{"compound": "WRu6Al5", "space_group": "Cmmm", "system": "(010) surface, 19.0 Å film", "method": "HSE06", "calculated band-gap energy [eV]": 0.00}
{"compound": "Yb3Si5", "space_group": "P31m", "system": "Sn substituting for Si (3-fold site), 1 in 15", "method": "optB86b-vdW", "remark": "doubtful: it includes the strain energy of another functional's geometry", "substitutional energy [eV]": 0.10}